First-principles data

compound & space group & case & functional & remark & result \\
\hline
CrSbSe & P213 & (001) surface, 6.3 Å film & DFT-PBEsol & doubtful & work function 4.59 eV \\
Rh2Pd & P-3m1 & Zn substituting for Pd, 1 in 9 & DFT-r2SCAN & - & N(E) within ~0.4 eV of E_F 1.417 states/eV per atom \\
MnNi3Ga2 & P-3m1 & - & DFT-PBEsol & - & mean atomic volume 11.7 Å³ per atom \\
Sc10Sn3Sb3 & P-62m & - & DFT-PBEsol & - & N(E) within ~0.4 eV of E_F 0.828 states/eV per atom \\
Ba3Ga2 & - & (110) surface slab, thickness ≈ 12 Å & DFT-HSE06 & - & N(E) within ~0.2 eV of E_F 0.648 states/eV per atom \\
Sr2Au3Ga & Pmm2 & zinc at the gallium position, substitution level 1/4 & DFT-r2SCAN & - & substitution energy E_sub 0.25 eV \\
Ca2Pd2Au3 & C2/m & (001) facet, film thickness 12.8 Å & DFT-r2SCAN & - & N(E) within ~0.2 eV of E_F 0.344 states/eV per atom \\
ZrNi2Al5 & I4/mmm & (100) facet, film thickness 8.0 Å & DFT-HSE06 & - & calculated electronic band gap 0.00 eV \\
Hg3Zn12S3As2Se10 & Cm & closely spaced impurity pair & DFT-HSE06 & doubtful: it includes the strain energy of another functional's geometry & energy of the pair relative to the two isolated defects -0.341 eV \\
Ba4N2FBr & R-3m & Ge substituting for N, 1 in 8 & DFT-PBEsol & - & total spin moment m_s of the cell 1 μB; max. atomic spin moment m_s 0.448 μB \\
Sc4InSeS2 & P2/m & - & DFT-HSE06 & - & mean atomic volume 19.9 Å³ per atom \\
HCrO2 & Pc & Mn substituting for Cr, 1 in 12 & DFT-PBEsol & - & length of lattice vector a 2.870 Å; b-axis lattice constant 4.328 Å; lattice constant c 5.650 Å; mean distance between the dopant and its 6 nearest neighbours 2.001 Å; relative change in mean atomic volume 0.338 % \\